Ta3NiPt [Fmm2]
functional: r2SCAN
D(E) averaged from about 0.4 eV below to about 0.4 eV above E_F: 0.738 states/eV per atom
maximum zone-centre phonon frequency ω_max of the modelled cell: 207.8 cm⁻¹
alloy formation enthalpy from the I4/mmm parent compounds Ta3Ni2 and Ta3Pt2: -11.64 meV per atom

trigonal Mg3Cd5S5Te3 [P3m1], lattice fixed to that of Mg3Zn5S5Te3
functional: r2SCAN
remark: doubtful: the gap is so narrow that the bands may be crossed or inverted
computed direct band gap: 0.085 eV